Calculated properties

Ga₂Al₂NP₃ (space group P3m1), neutral phosphorus antisite on the gallium site (next to 1 N), supercell size: 32 atoms, reference: pure elements | MACE-MPA-0 (machine-learned potential) | formation energy 1.16 eV
HgZn₂S₃ (space group Pmm2), neutral sulfur vacancy (site 3 of 4), supercell size: 48 atoms, reference: pure elements | r2SCAN+SOC | formation energy 1.96 eV
VSnS₃Te (space group P3m1), neutral sulfur vacancy (site 1 of 3), supercell size: 24 atoms, reference: pure elements | DFT-LDA (remark: doubtful: it includes the strain energy of another functional's geometry) | formation energy 2.93 eV
Y2PtSi3 (space group Fmmm), neutral Pt vacancy, 24-atom cell, from the pure elements | r2SCAN+SOC (remark: doubtful: it includes the strain energy of another functional's geometry) | formation energy 3.23 eV
Nb₃W (space group R-3m), neutral tungsten antisite on the niobium site, 32-atom supercell, Nb-rich conditions | PET-MAD-S 1.6 (machine-learned potential) | formation energy -0.01 eV
SrIr₂Si₂ (space group I4/mmm), neutral nitrogen in an interstitial position, supercell size: 25 atoms, reference: pure elements | r2SCAN meta-GGA | formation energy -1.76 eV
In₄Ga₃Sb₇ (space group I-4m2), neutral gallium self-interstitial, supercell size: 28 atoms, reference: pure elements | r2SCAN+D3(BJ)-ATM | formation energy 1.96 eV
MgPt6Bi (space group P4/mmm), neutral Mg interstitial, 32-atom cell, from the pure elements | r2SCAN meta-GGA | formation energy 2.43 eV